DFT results

Compound  Space group  Theory  Result  lab value
rhombohedral MgSnSe3  #148  PET-OMat-S (machine-learned potential)  shear modulus (Hill average) 19.62 GPa; Young's modulus (Hill average) 52.28 GPa; elastic constant C11 87.24 GPa; elastic constant C12 44.46 GPa; elastic constant C13 33.18 GPa; elastic constant C33 75.74 GPa  -
rhombohedral ScAuTe2  #160  MACE-MPA-0 (machine-learned potential)  shear modulus (Hill average) 14.84 GPa; Young's modulus (Hill average) 40.56 GPa; elastic constant C11 64.89 GPa; elastic constant C12 33.25 GPa; elastic constant C13 43.71 GPa; elastic constant C33 100.2 GPa  -
tetragonal AlB4N5  #119  GFN1-xTB (tight binding)  shear modulus (Hill average) 222.4 GPa; Young's modulus (Hill average) 534.2 GPa; elastic constant C11 669.8 GPa; elastic constant C12 65.28 GPa; elastic constant C13 165.0 GPa  -
cubic barium yttrium oxide  #227  SevenNet-l3i5 (machine-learned potential)  shear modulus (Hill average) 31.83 GPa; Young's modulus (Hill average) 86.60 GPa; Poisson's ratio (Hill average) 0.360; longitudinal speed of sound in a polycrystal 5.426 km/s; transverse speed of sound in a polycrystal 2.537 km/s; elastic Debye temperature 323.4 K  BaY2O4 (orthorhombic, Pnma): Young's modulus = 108 GPa